Simulation summary

Task: estimate the DFT-r2SCAN result for CaPd5Au7 (Imm2).
Answer: imaginary part of the interband dielectric function at 0.5 eV 105, imaginary part of the interband dielectric function at 0.75 eV 48, imaginary part of the interband dielectric function at 1 eV 27, imaginary part of the interband dielectric function at 1.25 eV 20, imaginary part of the interband dielectric function at 1.5 eV 17 and imaginary part of the interband dielectric function at 2 eV 14

Q: What does DFT-r2SCAN give for D03 trimanganese silicide?
A: The imaginary part of the interband dielectric function at 3 eV is 25 and the imaginary part of the interband dielectric function at 5 eV is 7.9.